A freestanding sheet of CrSe₈V₃ (space group R3̄m) (1 layer) was studied in vdW-DF-C09, where its density of states within about 0.2 eV of the Fermi level equals 0.685 states/eV per atom, its spin polarisation near the Fermi level equals 53.65 % and its largest spin moment on one atom equals 2.635 μB.

Within mBEEF, the (10-11) surface of HfFe6Sn6 (space group P6/mmm) (12.2 Å film) (remark: not the ground state) is found to have a density of states within about 0.2 eV of the Fermi level of 0.560 states/eV per atom, a spin polarisation near the Fermi level of -20.13 % and a largest spin moment on one atom of 2.723 μB.

Within GGA-PBEsol, Al₂InTi₃ (space group P4/mmm) is found to have a density of states within about 0.2 eV of the Fermi level of 0.867 states/eV per atom.

Within GGA-PBEsol, a (100) slab of Ir₈Rh (space group I4/mmm) (4.1 Å film) is found to have a density of states within about 0.2 eV of the Fermi level of 1.874 states/eV per atom.

A (100) slab of Al₂PtSiSr (space group I4mm) (12.6 Å film) was studied in SCAN+rVV10, where its density of states within about 0.2 eV of the Fermi level equals 0.357 states/eV per atom.

Within MS0, a (110) slab of ordered Ba₀.₅Ca₀.₅Au (space group Fm3̄m) (8.0 Å film) (remark: doubtful) is found to have a density of states within about 0.2 eV of the Fermi level of 0.748 states/eV per atom.

Within GGA-PBEsol, a (112̄0) slab of Al₃Cu₃Ir₂ (space group P3m1) (8.3 Å film) is found to have a density of states within about 0.2 eV of the Fermi level of 0.417 states/eV per atom.

A (100) slab of D022 niobium trialuminide (5.7 Å film) was studied in HSE06, where its density of states within about 0.2 eV of the Fermi level equals 0.336 states/eV per atom.